PET-OMat-S (machine-learned potential) gives cubic HgEu in Pm-3m (Pnma starting geometry) an energy per atom referenced to the CsCl-type structure of 0.00 meV per atom.
PBEsol predicts that orthorhombic CuPd in Pnma has an energy per atom referenced to the CsCl-type structure of 19.84 meV per atom.